Calculated properties

Formula, Symmetry, Functional, Cell volume per atom [Å3/atom]
MgGaTlSe2Te2, C2, PET-MAD-S 1.6 (machine-learned potential), 30.8